Relaxed structures from a DFT study of these cases:
- an O vacancy with added H near the interface of amorphous La2O3 on amorphous HfO2
- an O vacancy near the interface of amorphous La2O3 on amorphous HfO2

They can include metastable forms and reference structures, such as a clean host or a free molecule. Learned potentials proposed many of the starting structures, and made any amorphous part.

A periodic cell (HHf40La36O134, charge +1), relaxed in HSE06:
211
Lattice="11 0 0 0 11 0 0 0 24.8596" pbc="T T T"
La 1.986 9.169 0.137
O 8.305 2.188 0.349
La 1.228 4.69 0.325
O 4.454 6.159 0.326
Hf 9.684 7.124 0.388
O 0.6 7.382 0.898
La 7.622 10.541 0.921
O 0.745 10.854 0.886
La 4.406 1.95 1.107
O 0.336 3.028 1.5
La 7.608 4.354 1.497
O 8.877 8.527 1.484
O 5.929 8.594 1.609
O 9.519 5.628 1.745
O 2.906 8.563 2.075
O 6.04 0.607 2.247
O 3.794 3.771 2.391
La 4.054 5.975 2.869
La 0.78 0.78 2.992
O 3.277 0.827 3.147
O 6.391 5.716 3.066
La 4.578 9.779 3.233
La 0.809 7.948 3.348
La 7.711 7.699 3.448
O 9.515 0.186 3.456
O 8.159 3.469 3.559
La 10.631 4.265 3.693
O 1.598 5.861 3.755
La 7.573 1.244 4.025
O 0.996 2.577 4.541
La 3.476 2.758 4.541
O 9.752 7.844 4.496
O 6.596 9.386 4.515
O 1.108 9.998 4.483
O 4.281 4.928 5.044
O 3.881 8.196 4.998
O 5.778 2.256 5.284
La 6.591 4.519 5.287
La 9.878 10.071 5.675
O 7.322 6.663 5.825
O 10.061 4.374 5.865
O 8.432 0.858 6.2
La 2.672 10.499 6.221
La 2.605 6.402 6.325
La 5.671 8.252 6.531
O 0.669 7.587 6.586
La 9.591 6.545 6.657
O 2.826 1.942 6.765
La 0.485 2.648 6.909
O 5.101 10.483 7.127
O 0.58 10.891 7.155
La 6.564 1.245 7.426
O 1.687 4.54 7.645
O 9.162 8.798 7.669
O 3.047 8.803 7.817
O 6.446 3.585 7.884
O 4.311 5.879 7.876
La 3.924 3.526 8.226
La 0.652 8.914 8.507
O 9.536 5.821 8.962
O 5.891 8.137 9.103
O 0.284 2.458 9.344
La 4.357 10.041 9.376
O 4.507 1.424 9.525
O 7.359 0.191 9.593
La 7.609 4.732 9.568
La 8.031 8.947 9.663
La 0.643 5.011 9.849
La 4.022 6.697 9.946
O 1.733 7.113 9.946
O 2.084 10.39 10.001
La 9.637 0.948 10.265
O 2.84 3.994 10.295
O 10.23 9.606 10.395
La 2.066 1.524 10.59
O 8.456 2.957 10.604
O 5.759 4.125 11.142
La 6.184 1.796 11.297
O 3.912 8.62 11.532
La 1.336 8.812 11.706
O 8.024 5.563 11.97
O 0.007 1.466 12.174
O 7.529 9.27 12.217
O 3.732 1.642 12.308
O 4.399 5.952 12.302
O 10.807 7.088 12.323
O 8.396 1.003 12.442
O 0.943 4.649 12.357
La 3.168 3.94 12.658
La 9.38 3.286 12.88
Hf 6.28 5.096 12.861
La 8.698 7.495 13.092
O 1.845 10.577 13.237
O 7.049 3.199 13.346
Hf 4.247 7.756 13.308
O 2.266 7.435 13.519
O 5.898 0.68 13.582
Hf 7.722 10.635 13.61
O 6.235 7.128 13.651
Hf 0.779 6.136 13.76
Hf 0.229 0.548 13.976
Hf 3.587 0.46 13.97
O 9.728 9.992 14.1
O 1.723 1.954 14.417
O 4.303 9.534 14.378
O 5.163 4.392 14.494
O 10.575 4.63 14.67
O 2.306 4.871 14.813
O 10.144 2.045 14.861
O 7.92 5.842 14.93
Hf 6.246 2.284 14.964
O 10.344 7.33 14.987
O 4.221 1.972 15.097
O 4.436 7.146 15.448
O 7.623 8.957 15.38
O 7.651 0.708 15.573
Hf 0.994 3.355 15.61
Hf 6.504 7.082 15.738
O 7.981 3.175 16.029
O 2.768 10.883 15.985
Hf 3.983 4.757 16.106
Hf 9.751 9.022 16.051
O 10.996 10.919 16.137
Hf 9.538 5.64 16.166
Hf 3.973 9.127 16.383
O 5.228 0.088 16.531
Hf 9.327 1.484 16.764
O 2.72 3.309 16.773
O 5.363 3.055 16.89
O 0.418 5.793 16.909
Hf 6.865 10.214 17.049
O 8.775 7.324 17.091
Hf 3.767 1.507 17.183
O 10.768 2.943 17.205
O 5.906 5.574 17.184
O 2.285 8.387 17.208
O 5.777 8.444 17.208
O 8.836 10.446 17.464
O 3.349 5.988 17.605
Hf 1.473 10.333 17.57
Hf 7.102 3.736 17.695
O 10.875 8.955 17.752
O 8.748 4.955 17.96
O 1.881 1.321 18.116
O 7.888 1.934 18.297
Hf 1.464 6.617 18.309
O 3.546 10.313 18.286
Hf 4.817 6.258 18.946
O 10.155 1.05 18.997
O 1.47 4.565 19.043
O 6.308 10.275 19.006
Hf 0.669 2.689 19.117
O 4.665 1.694 19.154
Hf 8.949 6.555 19.178
O 8.511 8.512 19.309
Hf 9.907 9.999 19.34
O 6.88 6.468 19.647
O 0.961 10.279 19.601
O 10.885 6.975 19.681
O 7.041 3.695 19.823
O 4.472 4.564 19.84
Hf 4.534 10.793 19.946
H 7.05 4.622 20.112
O 2.786 6.654 20.09
O 4.821 7.93 20.105
Hf 6.705 8.596 20.192
O 10.025 3.28 20.312
Hf 8.563 1.835 20.353
O 1.795 2.647 20.841
Hf 5.226 2.844 20.796
O 8.617 10.818 20.824
Hf 2.462 4.704 20.854
O 3.229 9.676 21.212
O 9.084 5.852 21.295
O 10.384 9.119 21.293
O 5.821 9.977 21.425
O 6.798 1.796 21.5
O 0.676 5.232 21.53
Hf 1.281 9.945 21.504
O 4.194 1.081 21.661
O 7.601 7.95 21.842
Hf 3.654 7.646 21.876
Hf 10.842 7.035 21.965
O 3.777 3.517 22.055
Hf 10.154 4.053 22.288
O 6.17 4.275 22.291
O 9.138 2.21 22.418
O 1.579 8.118 22.441
O 3.035 5.852 22.603
Hf 7.409 5.976 22.578
Hf 8.621 9.574 22.561
O 1.124 0.461 22.684
O 5.424 6.698 22.735
Hf 2.511 2.03 22.828
Hf 5.012 10.692 23.135
O 0.683 3.133 23.376
O 8.441 4.403 23.442
O 9.72 8.074 23.404
Hf 7.304 2.585 23.478
Hf 4.554 4.781 23.642
O 10.64 5.75 23.684
O 4.128 8.811 23.686
O 6.711 9.436 23.871
O 9.11 10.736 23.994
O 3.401 0.596 24.128
O 6.106 1.001 24.119
O 3.105 3.406 24.387
O 7.448 6.629 24.517
La 10.508 1.446 24.588
Hf 5.704 7.752 24.698
O 5.899 3.633 24.763

A periodic cell (HHf40La36O134, net moment 1 μB), relaxed in HSE06:
211
Lattice="11 0 0 0 11 0 0 0 24.8596" pbc="T T T"
La 1.927 9.123 0.054
O 4.526 6.152 0.344
Hf 9.59 7.154 0.31
La 1.019 4.787 0.444
O 8.332 2.298 0.488
O 0.523 7.39 0.833
O 0.659 10.774 0.856
La 7.609 10.541 0.973
La 4.474 1.922 1.105
La 7.437 4.433 1.394
O 0.307 2.912 1.52
O 8.839 8.543 1.478
O 9.492 5.539 1.573
O 5.932 8.662 1.602
O 2.877 8.525 2.035
O 6.069 0.576 2.347
O 4.548 3.693 2.513
La 4.013 5.965 2.768
O 1.544 5.556 2.892
La 0.814 0.716 2.961
O 6.399 5.885 3.016
O 3.292 0.851 3.08
La 4.566 9.755 3.209
La 0.85 7.827 3.273
O 9.496 0.226 3.439
La 7.736 7.777 3.443
O 8.068 3.538 3.488
La 10.55 4.117 3.573
La 7.59 1.288 4.068
O 9.821 7.772 4.413
O 1.136 9.906 4.403
O 1.062 2.537 4.476
La 3.53 2.724 4.551
O 6.635 9.432 4.567
La 6.503 4.619 5.012
O 4.117 5.029 4.976
O 3.921 8.193 4.967
O 5.837 2.394 5.472
La 9.918 10.024 5.655
O 10.147 4.302 5.793
O 7.351 6.614 5.779
O 8.536 0.856 6.199
La 2.694 10.337 6.209
O 0.764 7.447 6.486
La 5.747 8.254 6.517
La 2.764 6.346 6.57
La 9.652 6.458 6.59
O 2.878 1.815 6.666
La 0.566 2.575 6.856
O 5.079 10.399 7.143
O 0.637 10.704 7.113
La 6.635 1.113 7.464
O 9.205 8.734 7.592
O 1.757 4.422 7.653
O 3.12 8.543 7.787
O 4.455 5.556 8.035
La 3.894 3.297 8.359
La 0.66 8.74 8.513
O 6.504 3.018 8.761
O 9.631 5.913 8.874
O 5.968 8.046 9.069
O 0.515 2.244 9.258
La 4.368 9.825 9.401
O 7.48 0.08 9.469
O 4.344 1.186 9.629
La 8.112 8.875 9.65
La 7.734 4.803 9.69
La 0.556 4.804 9.918
O 1.74 6.971 9.978
O 2.111 10.181 9.972
La 4.008 6.455 10.086
La 9.679 0.994 10.193
O 10.278 9.626 10.315
O 2.868 3.921 10.409
O 9.318 3.478 10.591
La 2.106 1.299 10.741
La 6.055 1.875 11.169
O 5.829 4.18 11.226
O 3.916 8.491 11.553
La 1.323 8.786 11.739
O 7.838 5.943 11.796
O 8.272 1.253 12.062
O 0.037 1.323 12.194
O 7.678 9.563 12.291
O 3.82 1.666 12.359
O 0.913 4.676 12.429
O 4.353 5.873 12.439
O 10.759 7.135 12.376
La 3.101 3.882 12.841
La 9.602 3.266 12.895
Hf 6.344 5.175 12.918
La 8.641 7.699 13.126
O 2.017 10.74 13.154
O 7.189 3.341 13.384
Hf 4.199 7.694 13.366
Hf 7.994 0.032 13.562
O 5.991 0.786 13.576
O 2.187 7.51 13.596
O 6.202 7.226 13.702
Hf 0.705 6.183 13.826
Hf 3.856 0.39 13.984
Hf 0.383 0.568 14.1
O 9.846 9.907 14.105
O 4.364 9.452 14.411
O 9.538 1.51 14.497
O 5.194 4.392 14.539
O 1.271 2.304 14.589
O 10.551 4.59 14.729
O 7.86 5.856 14.839
O 2.348 5.046 14.905
O 4.144 2.02 15.048
Hf 6.241 2.477 14.95
O 10.273 7.266 15.038
O 7.639 8.994 15.433
O 4.426 7.072 15.505
O 7.452 0.804 15.645
Hf 6.532 7.142 15.787
O 2.669 10.898 15.872
Hf 1.091 3.721 15.959
Hf 9.683 8.983 16.045
O 8.036 3.34 16.061
O 10.948 0.044 16.167
Hf 4.096 4.919 16.185
Hf 9.355 5.481 16.156
O 5.083 0.043 16.45
Hf 3.915 9.119 16.403
Hf 9.239 1.483 16.614
O 5.419 3.011 16.88
O 2.866 3.435 16.874
O 0.355 5.671 16.897
O 8.634 7.223 17.044
Hf 6.805 10.297 17.017
Hf 3.727 1.529 17.158
O 10.661 2.905 17.168
O 5.903 5.592 17.239
O 2.176 8.396 17.152
O 5.74 8.513 17.174
O 8.807 10.503 17.418
Hf 1.409 10.366 17.531
O 3.295 6.071 17.666
O 10.803 8.98 17.727
Hf 7.069 3.694 17.854
O 1.808 1.388 18.053
O 8.7 4.931 18.052
O 7.943 1.87 18.202
O 3.446 10.329 18.215
Hf 1.391 6.634 18.287
O 1.372 4.555 19.038
O 6.25 10.37 18.971
O 4.572 1.622 19.117
Hf 4.74 6.317 19.088
O 10.124 1.068 19.244
Hf 0.541 2.663 19.165
Hf 8.84 6.569 19.189
O 8.443 8.552 19.189
Hf 9.837 10.036 19.329
O 10.807 7.001 19.645
O 0.933 10.275 19.558
O 4.321 4.447 19.739
O 6.789 6.591 19.719
O 6.938 3.385 19.836
O 4.727 8.219 19.888
Hf 4.432 10.706 19.922
O 2.682 6.697 20.061
Hf 6.688 8.702 20.155
Hf 8.415 1.894 20.337
O 9.885 3.38 20.271
Hf 5.155 2.774 20.722
Hf 2.417 4.711 20.828
O 8.412 10.773 20.774
O 1.672 2.67 20.865
O 10.312 9.177 21.245
O 3.152 9.67 21.224
O 9.049 5.92 21.256
H 5.324 5.243 21.351
O 5.749 9.988 21.445
Hf 1.218 9.959 21.476
O 4.093 1.044 21.614
O 0.643 5.287 21.564
O 6.677 1.788 21.696
Hf 3.675 7.641 21.75
O 7.669 8.027 21.784
O 5.859 4.663 21.947
Hf 10.769 7.085 21.932
O 3.707 3.486 22.073
Hf 10.067 4.073 22.225
O 9.188 2.185 22.372
O 1.509 8.127 22.406
Hf 7.355 6.071 22.47
O 3.044 5.877 22.585
Hf 8.559 9.667 22.555
O 1.069 0.457 22.699
O 5.446 6.941 22.732
Hf 2.416 2.078 22.845
Hf 4.951 10.748 23.129
O 8.195 4.318 23.166
O 0.614 3.173 23.398
O 9.786 8.303 23.458
Hf 7.421 2.351 23.563
O 10.4 5.803 23.626
Hf 4.409 4.785 23.69
O 4.113 8.931 23.762
O 8.771 0.098 23.869
O 6.753 9.427 23.858
O 3.348 0.706 24.109
O 6.048 0.918 24.307
O 5.921 3.596 24.441
O 3.035 3.524 24.511
O 7.465 6.649 24.451
La 10.528 1.433 24.585
Hf 5.701 7.833 24.649

A periodic cell (HHf40La36O134, charge -1), relaxed in HSE06:
211
Lattice="11 0 0 0 11 0 0 0 24.8596" pbc="T T T"
La 1.992 9.156 0.087
La 1.205 4.685 0.246
Hf 9.661 7.124 0.349
O 8.278 2.142 0.352
O 4.436 6.127 0.367
O 0.589 7.384 0.848
La 7.595 10.544 0.879
O 0.739 10.837 0.871
La 4.401 1.923 1.083
La 7.618 4.349 1.441
O 0.325 3.021 1.479
O 8.885 8.534 1.464
O 5.943 8.589 1.633
O 9.519 5.636 1.728
O 2.905 8.564 2.057
O 6.041 0.591 2.27
O 3.827 3.737 2.403
La 4.037 5.945 2.841
La 0.809 0.774 2.966
O 6.404 5.705 3.051
O 3.288 0.805 3.153
La 4.587 9.763 3.232
La 0.803 7.947 3.294
La 7.721 7.702 3.412
O 9.556 0.195 3.465
O 8.174 3.471 3.522
La 10.658 4.249 3.654
O 1.596 5.859 3.695
La 7.608 1.243 4
O 1.04 2.574 4.52
La 3.52 2.73 4.547
O 9.758 7.855 4.468
O 6.619 9.371 4.527
O 1.124 9.983 4.458
O 4.293 4.937 5.033
O 3.894 8.222 5.032
La 6.614 4.532 5.203
O 5.829 2.279 5.274
La 9.902 10.062 5.673
O 10.094 4.364 5.837
O 7.342 6.642 5.81
O 8.454 0.857 6.178
La 2.674 10.426 6.216
La 2.641 6.388 6.353
La 5.72 8.25 6.535
La 9.628 6.539 6.617
O 0.7 7.595 6.55
O 2.874 1.92 6.742
La 0.559 2.629 6.892
O 5.083 10.46 7.131
O 0.605 10.835 7.151
La 6.58 1.23 7.408
O 1.709 4.52 7.647
O 9.143 8.801 7.657
O 3.047 8.719 7.837
O 4.312 5.826 7.925
O 6.458 3.484 8.061
La 3.921 3.49 8.301
La 0.651 8.844 8.538
O 9.625 5.928 8.901
O 5.923 8.16 9.092
O 0.502 2.36 9.306
La 4.346 9.965 9.368
O 7.449 0.273 9.512
O 4.443 1.35 9.596
La 7.722 4.806 9.603
La 8.057 8.997 9.672
La 0.569 4.904 9.906
La 3.956 6.627 9.997
O 1.692 7.087 10.016
O 2.092 10.318 10.026
La 9.71 1.026 10.215
O 2.881 4.046 10.38
O 10.245 9.652 10.368
O 9.164 3.398 10.58
La 2.134 1.432 10.715
O 5.889 4.096 11.153
La 6.101 1.8 11.313
O 3.914 8.575 11.56
O 7.821 5.961 11.752
La 1.31 8.851 11.767
O 8.332 1.204 12.14
O 0.077 1.365 12.213
O 4.409 5.901 12.344
O 7.655 9.556 12.313
O 3.83 1.683 12.383
O 0.913 4.674 12.412
O 10.769 7.139 12.373
La 3.126 3.945 12.796
La 9.598 3.247 12.902
Hf 6.353 5.162 12.852
La 8.648 7.684 13.108
O 2.021 10.736 13.206
Hf 4.223 7.707 13.334
O 7.183 3.324 13.368
O 6.006 0.776 13.595
O 2.215 7.484 13.559
Hf 8.029 10.985 13.628
O 6.214 7.205 13.687
Hf 0.714 6.181 13.814
Hf 3.849 0.386 14.008
Hf 0.398 0.587 14.132
O 9.865 9.896 14.109
O 4.378 9.448 14.413
O 5.189 4.39 14.498
O 9.568 1.517 14.55
O 1.311 2.296 14.612
O 10.566 4.579 14.717
O 7.886 5.844 14.816
O 2.362 5.044 14.885
Hf 6.26 2.471 14.966
O 10.291 7.253 15.03
O 4.176 2.003 15.074
O 7.66 8.986 15.409
O 4.436 7.065 15.482
O 7.474 0.792 15.662
Hf 6.545 7.121 15.766
O 2.69 10.885 15.893
Hf 1.112 3.725 15.965
O 8.043 3.336 16.073
Hf 9.367 5.46 16.15
Hf 9.703 8.952 16.056
O 10.967 0.007 16.183
Hf 4.111 4.917 16.167
Hf 3.93 9.101 16.407
O 5.095 0.027 16.465
Hf 9.265 1.455 16.684
O 5.437 3.01 16.876
O 2.889 3.431 16.861
O 0.37 5.66 16.883
O 8.645 7.2 17.04
Hf 6.815 10.276 17.018
O 2.187 8.384 17.143
Hf 3.757 1.525 17.179
O 10.68 2.899 17.159
O 5.918 5.573 17.195
O 5.764 8.493 17.154
O 8.813 10.44 17.424
Hf 1.429 10.346 17.549
O 3.317 6.074 17.661
O 10.828 8.935 17.741
Hf 7.075 3.692 17.865
O 1.841 1.369 18.052
O 8.739 4.896 18.05
O 7.893 1.839 18.207
O 3.464 10.297 18.236
Hf 1.401 6.616 18.287
O 1.387 4.513 19.004
O 6.269 10.323 18.97
O 10.117 1.031 19.088
O 4.624 1.595 19.126
Hf 4.758 6.235 19.106
Hf 0.569 2.633 19.16
Hf 8.849 6.512 19.214
O 8.469 8.499 19.232
Hf 9.85 9.998 19.334
O 4.323 4.342 19.612
O 6.79 6.536 19.611
O 10.81 6.939 19.649
O 0.937 10.267 19.578
O 7.002 3.428 19.857
O 4.71 8.152 19.89
Hf 4.46 10.696 19.933
O 2.621 6.666 20.074
Hf 6.662 8.617 20.118
Hf 8.418 1.847 20.338
O 9.932 3.269 20.309
Hf 5.216 2.813 20.731
O 1.728 2.62 20.833
Hf 2.444 4.674 20.804
O 8.495 10.755 20.789
H 4.634 6.101 20.988
O 3.181 9.628 21.246
O 9.038 5.824 21.294
O 10.334 9.101 21.256
O 5.781 9.947 21.415
O 0.639 5.184 21.5
Hf 1.24 9.908 21.488
O 4.116 1.034 21.632
O 6.705 1.694 21.619
Hf 3.663 7.548 21.801
O 7.535 7.913 21.785
Hf 10.822 7.002 21.927
O 3.747 3.513 22.014
Hf 10.099 4.023 22.264
O 6.123 4.258 22.309
O 9.078 2.187 22.408
O 1.522 8.087 22.428
Hf 8.547 9.537 22.523
Hf 7.365 5.94 22.567
O 1.1 0.428 22.674
O 2.956 5.828 22.669
Hf 2.496 2 22.795
O 5.423 6.689 22.865
Hf 4.98 10.669 23.115
O 0.639 3.105 23.354
O 9.661 8.029 23.352
Hf 7.247 2.554 23.472
O 8.4 4.372 23.456
Hf 4.516 4.77 23.623
O 10.608 5.724 23.66
O 4.129 8.803 23.7
O 6.704 9.404 23.857
O 9.094 10.698 23.953
O 3.371 0.574 24.117
O 6.057 0.953 24.18
O 3.08 3.367 24.367
O 7.452 6.608 24.532
La 10.482 1.413 24.557
Hf 5.682 7.729 24.71
O 5.863 3.606 24.773

A periodic cell (HHf40La36O134, charge -1), relaxed in HSE06:
211
Lattice="11 0 0 0 11 0 0 0 24.8596" pbc="T T T"
La 2.015 9.139 0.094
La 1.26 4.683 0.202
O 4.475 6.121 0.305
Hf 9.681 7.113 0.347
O 8.289 2.133 0.372
O 0.594 7.367 0.871
La 7.594 10.541 0.882
O 0.77 10.83 0.874
La 4.384 1.915 1.059
La 7.604 4.349 1.435
O 8.877 8.531 1.44
O 0.343 3.044 1.458
O 5.927 8.581 1.561
O 9.466 5.67 1.759
O 2.927 8.493 2.07
O 6.028 0.594 2.27
O 3.741 3.755 2.342
La 4.028 5.952 2.801
La 0.8 0.778 2.967
O 6.382 5.702 3.031
O 3.28 0.797 3.145
La 4.588 9.754 3.21
La 0.805 7.949 3.307
La 7.729 7.686 3.385
O 9.546 0.199 3.454
O 8.164 3.478 3.516
La 10.66 4.262 3.641
O 1.595 5.874 3.752
La 7.598 1.252 3.99
O 1.115 9.991 4.45
O 1.034 2.581 4.51
La 3.508 2.739 4.521
O 9.748 7.864 4.465
O 6.605 9.351 4.489
O 4.287 4.945 4.995
O 3.876 8.262 5.05
La 6.601 4.54 5.194
O 5.817 2.289 5.262
La 9.893 10.067 5.669
O 10.095 4.373 5.823
O 7.337 6.646 5.797
O 8.434 0.854 6.167
La 2.675 10.428 6.204
La 2.623 6.386 6.327
O 0.693 7.609 6.544
La 5.718 8.258 6.524
La 9.622 6.545 6.611
O 2.873 1.943 6.722
La 0.558 2.641 6.885
O 5.084 10.468 7.125
O 0.601 10.842 7.142
La 6.571 1.243 7.404
O 1.701 4.531 7.646
O 9.129 8.807 7.653
O 3.033 8.744 7.846
O 4.3 5.837 7.909
O 6.449 3.498 8.056
La 3.911 3.502 8.294
La 0.647 8.857 8.534
O 9.621 5.926 8.894
O 5.911 8.171 9.086
O 0.498 2.367 9.303
La 4.336 9.977 9.364
O 7.449 0.291 9.513
O 4.435 1.361 9.592
La 7.72 4.81 9.605
La 8.047 9.01 9.667
La 0.56 4.914 9.914
La 3.948 6.642 9.986
O 1.687 7.098 10.017
O 2.082 10.33 10.036
La 9.709 1.036 10.222
O 2.875 4.058 10.383
O 10.234 9.658 10.369
O 9.174 3.414 10.588
La 2.13 1.445 10.716
O 5.894 4.09 11.165
La 6.097 1.801 11.32
O 3.907 8.586 11.565
O 7.799 5.988 11.735
La 1.3 8.859 11.77
O 8.336 1.219 12.15
O 0.078 1.374 12.224
O 4.409 5.909 12.339
O 7.646 9.566 12.321
O 3.826 1.69 12.383
O 0.904 4.67 12.433
O 10.766 7.129 12.36
La 3.121 3.958 12.794
La 9.611 3.253 12.912
Hf 6.358 5.168 12.856
La 8.655 7.693 13.098
O 2.017 10.738 13.225
Hf 4.215 7.712 13.332
O 7.197 3.347 13.392
O 6.01 0.782 13.595
O 2.209 7.487 13.558
Hf 8.028 10.996 13.633
O 6.21 7.211 13.689
Hf 0.698 6.197 13.831
Hf 3.855 0.38 14
Hf 0.393 0.596 14.147
O 9.864 9.914 14.091
O 4.398 9.446 14.421
O 5.16 4.389 14.493
O 9.572 1.534 14.585
O 1.307 2.303 14.642
O 10.561 4.58 14.745
O 7.898 5.835 14.79
O 2.349 5.075 14.913
Hf 6.276 2.48 14.989
O 10.311 7.291 15.013
O 4.175 1.983 15.074
O 7.686 8.979 15.431
O 4.421 7.066 15.496
O 7.474 0.784 15.671
Hf 6.574 7.129 15.746
O 2.719 10.874 15.91
Hf 1.106 3.74 15.983
Hf 9.738 8.959 16.036
O 8.021 3.352 16.137
Hf 4.1 4.947 16.15
Hf 9.291 5.335 16.19
O 10.988 10.947 16.176
Hf 3.952 9.095 16.415
O 5.115 0.008 16.499
Hf 9.223 1.483 16.725
O 5.445 2.979 16.844
O 2.899 3.448 16.861
O 0.307 5.662 16.942
O 8.631 7.12 17.039
O 5.963 5.606 17.116
O 2.205 8.361 17.139
Hf 6.834 10.263 17.05
Hf 3.779 1.535 17.162
O 10.674 2.911 17.175
O 5.778 8.463 17.181
O 8.835 10.433 17.425
Hf 1.448 10.331 17.552
O 10.849 8.881 17.747
O 3.347 6.048 17.781
O 1.862 1.36 18.045
Hf 6.974 3.645 18.038
O 8.676 4.822 18.111
O 7.816 1.779 18.229
Hf 1.373 6.677 18.301
O 3.473 10.253 18.262
O 1.447 4.522 19.012
Hf 4.965 6.156 18.982
O 6.245 10.277 18.991
O 10.112 1.025 19.059
O 4.648 1.604 19.13
Hf 0.601 2.625 19.16
O 5.12 4.204 19.231
Hf 8.865 6.503 19.166
O 8.437 8.498 19.206
Hf 9.849 9.968 19.316
O 10.763 6.919 19.643
O 0.924 10.279 19.568
O 6.869 6.497 19.692
Hf 4.461 10.737 19.931
O 7.258 3.351 20.037
O 4.74 7.925 20.006
O 2.274 6.843 20.24
Hf 6.657 8.596 20.162
Hf 8.512 1.794 20.392
O 10.023 3.219 20.359
O 1.748 2.631 20.82
Hf 5.348 2.811 20.753
Hf 2.36 4.772 20.824
H 4.207 5.732 20.754
O 8.519 10.703 20.802
O 10.361 9.069 21.235
O 3.166 9.614 21.187
O 9.07 5.819 21.319
O 5.733 9.923 21.399
O 0.606 5.16 21.536
Hf 1.242 9.918 21.485
O 4.127 1.051 21.639
O 6.712 1.601 21.676
O 3.774 3.586 21.849
Hf 3.575 7.544 21.776
O 7.562 7.92 21.807
Hf 10.855 7.014 21.919
Hf 10.079 4.017 22.298
O 6.143 4.207 22.301
O 9.092 2.162 22.443
Hf 7.373 5.92 22.515
O 1.512 8.163 22.543
Hf 8.586 9.525 22.547
O 1.109 0.462 22.637
Hf 2.521 2.011 22.719
O 2.89 5.841 22.745
O 5.386 6.648 22.714
Hf 4.997 10.681 23.113
O 0.646 3.111 23.35
O 9.71 8.033 23.355
Hf 7.254 2.526 23.502
O 8.385 4.361 23.47
Hf 4.526 4.769 23.566
O 10.615 5.719 23.684
O 4.136 8.798 23.658
O 6.723 9.423 23.823
O 9.118 10.698 23.975
O 3.375 0.555 24.097
O 6.052 0.947 24.227
O 3.123 3.343 24.26
O 7.442 6.615 24.455
La 10.514 1.413 24.566
Hf 5.69 7.727 24.639
O 5.856 3.601 24.762
